Computed values

PBE predicts that Ta3NbC4 in I4/mmm has an electronic density of states near the Fermi level (within about 0.2 eV) of 0.327 states/eV per atom.
PBE predicts that B2 AgMg has an electronic density of states near the Fermi level (within about 0.2 eV) of 0.288 states/eV per atom, an average electron speed at the Fermi level of 12.63 10⁵ m/s, a Hill shear modulus of 28.74 GPa, a polycrystalline Young's modulus (Hill) of 75.02 GPa, a C11 of 81.25 GPa and a C12 of 55.65 GPa. When it is measured, the C11 is 85 GPa and the C12 is 56.35 GPa (beta', single crystal, 300 K).
PBEsol predicts that WSi in P-6m2 has an electronic density of states near the Fermi level (within about 0.2 eV) of 0.327 states/eV per atom, an average electron speed at the Fermi level of 4.881 10⁵ m/s, a Hill shear modulus of 117.8 GPa, a polycrystalline Young's modulus (Hill) of 302.3 GPa, a C11 of 306.2 GPa and a C12 of 147.2 GPa.
LDA gives AlNaSi in P4/nmm an electronic density of states near the Fermi level (within about 0.2 eV) of 0.150 states/eV per atom.